{"formula": "BAsO3", "sg": "P-1", "xc": "r²SCAN+rVV10", "volume [Å³ per atom]": 12.3}